{"compound": "Pt (platinum)", "space_group": "No. 225", "system": "non-close-packed step running along [112̄] on the (111) surface, non-reconstructed (243) vicinal slab, 1 ML step height, 8.3 Å terrace width", "method": "GGA-PBEsol", "lowering of the step energy by relaxation (per period) [meV]": 436, "number of missing neighbours per period (within 3.32 Å, beyond the terraces')": 4, "step period [Å]": 4.80, "step height [Å]": 2.26}
{"compound": "Ni", "space_group": "Fm-3m", "system": "open step along [11-2] on the (111) surface, unreconstructed, one layer high, from the vicinal (354) surface with terraces 9.8 Å wide", "method": "GGA-PBEsol", "lowering of the step energy by relaxation (per period) [meV]": 103, "number of missing neighbours per period (within 2.94 Å, beyond the terraces')": 4, "step period [Å]": 4.24, "step height [Å]": 2.00}